Computed values

the reaction MoCl5(g) + 3/2 Si3H8(g) → MoSi2(s) + 5/2 SiCl2(g) + 6 H2(g) by ωB97M-V with measured sublimation enthalpies and rev-vdW-DF2's formation energy of the solid (remark: this method missed its lab check) => reaction enthalpy at 298 K -3.68 eV
wurtzite aluminum nitride (P6_3mc), complex formed by substitutional lithium on the aluminum site and substitutional magnesium on the aluminum site, Q = 0, S = 3/2, point group ~Cs by PBEsol on HSE06 geometries => net spin on all the Al atoms 0.05 electrons, net spin on all the Li atoms 0.09 electrons, net spin on all the Mg atoms 0.01 electrons, net spin on all the N atoms 2.84 electrons
lone cadmium atom on a free-standing one-layer 1T-TiS2 membrane with two S vacancies, one in each face and as near each other as possible, at its final position after adsorption by r2SCAN+rVV10 => Bader charge of Cd 0.23 e, shortest Cd-Ti distance 3.01 Å
hydroxylated anatase TiO2(001), with 4.7 terminal OH per nm², C atom (in C7H18NSi, which has no bond to the surface; bonded to 3 H and Si; C-Si 1.86 Å) of reacted trimethyl(pyrrolidino)silane (turned into C7H18NSi (with H from the slab, with no bond to the surface)), coverage 0.78 per nm² by HSE06 ΔSCF on r2SCAN+rVV10 geometries (remark: not checked against measurements; the real surface's full reconstruction is left out; other products may be lower) => core-level C 1s binding-energy shift (relative to C bonded to 3 H and Si in gaseous SiMe3(NC4H8)) 1.51 eV
nitrogen-doped 2H-MoTe2 (P63/mmc) at a doping concentration of 1.6×10²¹ cm⁻³ (6.25% of Te sites), bulk layered material, ordered neutral dopants, lattice constants fixed at pristine r2SCAN+rVV10 values, SOC neglected by LAK on r2SCAN+rVV10 geometries (remark: not checked against measurements) => calculated mean energy of the lowest impurity band in the gap (above the valence band edge) 0.63 eV, calculated bottom of the lowest impurity band in the gap (above the valence band edge) 0.31 eV, calculated top of the lowest impurity band in the gap (above the valence band edge) 1.25 eV, filling of the lowest impurity band in the gap 50 %, share on N of the lowest impurity band in the gap 3 %, share on N's neighbors of the lowest impurity band in the gap 66 %
densified SiO2 glass, reaction Si-O + H2 → Si-H + H-O of one molecule with one Si-O bond, single 1.65 Å bond picked for low TS energy, attacked Si 4-fold coordinated by O, leaving O 2-fold coordinated by Si, bond angle at that O 123° by PBE0-D3(BJ) on r2SCAN+rVV10 geometries (remark: not checked against measurements; the glass is a bond-switching model) => energy of the molecule beside the bond before it reacts (relative to the free gas and the empty glass) 0.04 eV
c-boron nitride, complex formed by substitutional beryllium on the boron site and a vacant nitrogen site, charge +1, spin 1/2, about C3v symmetry, nucleus: B with 4 N at 1.52 to 1.59 Å, 2.58 Å from the atom with the most spin, mean of 6 alike by DD-PBE0 on HSE06 geometries => isotropic ¹¹B hyperfine coupling a 1.14 MHz, axial ¹¹B hyperfine coupling b (A∥ = a + 2b) 0.62 MHz, quadrupole coupling eQVzz/h of ¹¹B 0.54 MHz, net spin on the atom (in its Voronoi cell) 0.002 electrons
reaction of Al(CH3)2F with HF to form Al(CH3)F2 and CH4 in the gas phase by ωB97X-D3(BJ) => Al-C distance (reacting bond in the first reactant) 1.94 Å, Al-C Mayer bond order (reacting bond in the first reactant) 1.09, Hirshfeld charge on the Al in the first reactant 0.65 e, H-F distance (reacting bond in the second reactant) 0.93 Å, H-F Mayer bond order (reacting bond in the second reactant) 0.97
reaction Ti(CH3)Cp2* → Ti(CH3)(Cp)* + (Cp)* on N/Ti-terminated TiN(100) by RPBE//rev-vdW-DF2 => activation barrier from the adsorbed reactant 0.02 eV
bare surface of amorphous InGaZnO4, band of the Al-O stretch of O bonded to Al, Ga and Zn (mixed with the Ga-O stretch of O bonded to Al, Ga and Zn; skeletal bend at Zn bonded to five O; one mode per cell) at the reacting site before the step AlMe2* → AlMe* + Me* (earlier: AlMe3 monomer dissociates at its bond to Me), slab model with a cell area of 1.2 nm² by r2SCAN+rVV10 (remark: not checked against measurements; one small patch, and a learned potential made the glass) => infrared intensity (per cell, field normal to the surface) 42 km/mol
HF2⁻-mediated cleavage of the Si-O bond of Si(OH)3-OH in water, 4 extra explicit H2O, [etchant] = 1 M, associative pathway by ωB97M-V/C-PCM//B3LYP-D4 (remark: this method missed its lab check) => Gibbs energy barrier at 25 °C (largest rise from the reactants or any minimum reached first) 54.4 kJ/mol, log10 of the Eyring rate per bond in s⁻¹ (25 °C, 1 mol/L of etchant) 3.3
wurtzite Al0.67Sc0.33N doped with 16.7% Y on the cation sites, film orientation (0001), 0% biaxial strain, single quasi-random Al24Sc16Y8N48 supercell, lowest unconstrained path located for switching 48 formula units by GGA-PBEsol (remark: not checked against measurements) => switching barrier 40.9 meV per formula unit
Mo(111)/wz-Al0.86B0.14N(0001)/Mo(111) heterostructure under short-circuit conditions, t = 8 cation layers, ordered zigzag chains of minority cations, bcc Mo strained to film, monodomain, abrupt interfaces by PBEsol with a finer k-mesh on r2SCAN+rVV10 geometries (remark: the same calculation in r2SCAN+rVV10 missed its lab check; includes any change in the interface's bonding) => change in the electron barrier on polarization switching (pointing away from the electrode minus toward it) 0.70 eV
zinc-blende CdTe (F-43m), Cl on Te's site by r2SCAN+rVV10 with HSE06 band edges (remark: this method missed its lab check) => highest stable charge 1 e, lowest stable charge 0.00 e
bare Cu(111), C atom (bonded to 3 H and N; one of 8 alike) of intact adsorbed Ge(NMe2)4, coverage 1.14 per nm² by r2SCAN on r2SCAN+rVV10 geometries => Bader charge of C (ground state) 0.30 e, range of the initial-state C 1s shifts over the like atoms (highest less lowest) 0.32 eV
amorphous Ga-Zn oxide (Ga:Zn = 1:5), O atom (bonded to 1 Ga and 2 Zn; 2.56 Å from the defect) at an O vacancy holding one H (charge -1; as H on metal; the missing O was bonded to 1 Ga and 3 Zn; nearest metals Ga at 1.7 Å, Zn at 1.8 Å, Zn at 2.3 Å, Zn at 2.6 Å and Zn at 3.1 Å) by r2SCAN meta-GGA (remark: such values missed their lab check; a learned potential made the glass; it may ionize in a larger cell; metals trap two of the electrons, and in HSE06 such forms are almost never as stable as charge +1) => quadrupole coupling C_Q of ¹⁷O 4.35 MHz, field-gradient asymmetry η 0.65
monolayer GaInS3 in the α-In2Se3 structure with atomic sequence S–Ga–S–In–S from bottom to top, polar initial geometry, 4-coordinated metal lower and 6-coordinated metal upper, then relaxed by HSE06 on r2SCAN+rVV10 geometries (remark: not checked against measurements) => valence band maximum relative to the vacuum above (at Γ) -7.550 eV, conduction band minimum relative to the vacuum above (at Γ) -5.701 eV
monoclinic ZrO2, space group P21/c, with Sr on 6.25% and W on 6.25% of cation sites, fully relaxed, single Zr28Sr2W2O64 SQS by HSE06 on r2SCAN+rVV10 geometries (remark: not checked against measurements) => energy relative to the polar Pca21 phase -40.1 meV per formula unit
amorphous oxide of Ga and Zn in the atomic ratio 2:1, Ga atom (neighbours O at 1.85, 1.92, 1.93, 1.93 and 2.07 Å; nearest metal Ga at 2.88 Å; 2.37 Å from the defect) at interstitial H (charge +1; as a hydroxyl; nearest metals Zn at 2.4 Å, Ga at 2.4 Å, Ga at 2.5 Å, Zn at 2.6 Å and Ga at 2.7 Å) by HSE06 on r2SCAN geometries (remark: such values missed their lab check; a learned potential made the glass) => quadrupole coupling C_Q of ⁷¹Ga -10.8 MHz, field-gradient asymmetry η 0.80
aqueous oxidation of the Ge-Ge bond of Ge(OH)2-Ge on an edge of a ten-atom cage cut from germanium and capped with H, as on a (100) face (a cluster model of germanium) by peracetic acid, explicit solvation by 3 extra waters, 1 molar etchant, oxidation in more than one elementary step by r2SCAN-D4/SMD//B3LYP-D4 (remark: this method missed its lab check) => Gibbs energy of the reactant complex relative to the separated reactants (25 °C) 13.0 kJ/mol, Gibbs energy of the first transition state relative to the separated reactants (Ge-O forms and 2 H transfers, 25 °C) 59.0 kJ/mol, Gibbs energy of the first intermediate relative to the separated reactants (adduct, 25 °C) 54.2 kJ/mol, Gibbs energy of the second transition state relative to the separated reactants (H transfer, 25 °C) 55.6 kJ/mol, Gibbs energy of the second intermediate relative to the separated reactants (adduct, 25 °C) 26.8 kJ/mol, Gibbs energy of the third transition state relative to the separated reactants (2 Ge-O bonds form, Ge-Ge breaks and O-O breaks, 25 °C) 44.7 kJ/mol
clean Rh(111), surface Rh atom (bonded to 9 Rh, and to I of the adsorbate; 0.1 Å above the adsorbate-free surface's top heavy atom; one of 3 alike) beside intact adsorbed HI, θ = 1.01 nm⁻² by PBEsol ΔSCF on r2SCAN+rVV10 geometries (remark: its lab check passed, but had no case like this; at best metastable, as a reacted form is lower) => core-level Rh 3d5/2 binding energy (from the Fermi level, calibrated to one measured line) 306.87 eV, core-level Rh 3d5/2 binding-energy shift (relative to the substrate's own line) -0.35 eV
hydroxylated α-Al2O3(0001), with 15.3 bridging OH per nm², surface O atom (bonded to 2 Al; accepting an H bond from F, accepting an H bond from O; level with the adsorbate-free surface's top heavy atom) beside reacted atomic F (turned into HF (with H from the slab, with no bond to the surface)), coverage 0.73 per nm² by HSE06 ΔSCF on r2SCAN+rVV10 geometries (remark: its lab check passed, but had no case like this; other products may be lower; less sure, as electrons probably drifted into a level that the hole pulls down; about the mean of a spin-split line) => core-level O 1s binding energy (from the vacuum level of the adsorbate-free surface, calibrated to one measured line) 533.81 eV, core-level O 1s binding-energy shift (relative to the substrate's own line) -0.34 eV
MoO2Cl2* on Si-terminated Mo3Si(110) precovered by CH3* at 7.4 nm⁻², periodic surface cell of 1.35 square nanometres by RPBE//rev-vdW-DF2 (remark: the same calculation in rev-vdW-DF2 missed its lab check on clean surfaces; the surface itself rearranges; the layer rearranges into a higher form than its reference, and a lower one may exist; it may split as it lands; the layer has a lower arrangement that the search missed) => change in adsorption energy from the clean surface (positive if weaker) 2.66 eV
P21/c Hf0.25Zr0.75O2 with 12.5% of the cations replaced by Ga, charge-balanced by O vacancies at 3.12% site concentration, fully relaxed, single Zr21Hf7Ga4O62 SQS by r2SCAN+rVV10 (remark: not checked against measurements; the polar phase is strongly distorted) => energy relative to the polar Pca21 phase -32.5 meV per formula unit